DFT results

crystal; space group; system; functional; calculated band gap [eV]
Pd₃Ta(100) surface; #11; thickness t = 9.5 Å; r²SCAN; 0.00